[HSE] ScNb2O6 (P21/c): computed band gap = 0.0 eV
[HSE] LiSbSiO5 (C2/c): computed band gap = 4.8 eV
[r²SCAN] Ba2Pd4ZnIn3 (P-4m2): computed band gap = 0.0 eV
[HSE] BaAg2RhCl8 (P-1): computed band gap = 0.0 eV
[HSE] K2LiTbCl6 (P21/c) (remark: 4f levels left out): computed band gap = 6.8 eV
[HSE] C8H5FO4 (P21/m): computed band gap = 4.1 eV
[HSE] MnTeBr (Pmmn): computed band gap = 0.0 eV
[HSE] Y2Ir3AuGe4 (P-4m2): computed band gap = 0.0 eV